First-principles data

Ba2O4PbSr [Cmmm] by HISS (remark: doubtful: the cell and its end members may not have kept one structure) -> energy of mixing from Ba3SrO4 and Pb3SrO4 in the Cmmm structure 4.023 meV/atom